Simulation summary

BaIrSbO₆ in P312, neutral hydrogen in an interstitial position, pure-element reservoirs, 27-atom supercell by BLYP (remark: doubtful: it includes the strain energy of another functional's geometry) -> E_f -0.48 eV
La₂Cu₃ZnAl₄ in P-4m2, neutral antisite aluminum on the lanthanum sublattice, pure-element reservoirs, 30-atom supercell by r²SCAN+rVV10+SOC (remark: doubtful: it includes the strain energy of another functional's geometry) -> E_f 3.37 eV
AgCu₂BiF₈ in I-4, neutral antisite silver on the copper sublattice (site 2 of 2), pure-element reservoirs, 24-atom supercell by PBEsol -> E_f 1.17 eV
Sc₇GaN₈ in C2/m, neutral nitrogen vacancy defect (site 3 of 4), pure-element reservoirs, 32-atom supercell by PBEsol -> E_f 3.64 eV